Calculated properties

## PtAl2 (space group Fm-3m), F trapped at a vacancy of Pt, F next to 2 Al
RPBE on rescaled r²SCAN geometries results
remark: not checked against measurements; the lowest interstitial has a host atom off its site, which may take a high barrier to reach; in the undisturbed crystal it would dissolve less, bind to vacancies more strongly and perhaps move faster
binding energy of interstitial F to the vacancy (positive if they attract, without zero-point energy): 1.70 eV
binding energy of interstitial F to the vacancy (positive if they attract, with zero-point energy from r2SCAN): 1.70 eV